Simulation summary

crystal; space group; theory; remark; net moment [μB/atom]
Ra3Er4O9; R3; r2SCAN; 4f moments left out; 0.00
HfMnCsF₇; Amm2; r2SCAN+U; -; 0.00
Zr2CoP; P21/m; r2SCAN; -; 0.00
perovskite VYbO₃; -; r2SCAN+U; -; 0.20
ZrLuAs; P4/nmm; PBE; -; 0.00
GdIBr; P3̄m1; r2SCAN+rVV10; -; 0.00
PH₃; Pnma; r2SCAN+D4; -; 0.00
NpCu2Si2; I4/mmm; r2SCAN; the magnetic order is undecided; 0.78
ZrBiF₇; P2₁; r2SCAN; -; 0.00
TiPdIn; P63/mmc; PBE; -; 0.00
LaMnSiN3; C2/m; r2SCAN; -; 0.00
FeNiOF₃; P2₁; r2SCAN+U; -; 0.00
FeLiCl₃; Amm2; r2SCAN+U; -; 0.40
FePO₄; C2; r2SCAN; -; 0.00
Be₂La₄Sb₅As₃; Pmm2; r2SCAN+rVV10; -; 0.00
PtSCl; C2/m; r2SCAN+D4; -; 0.00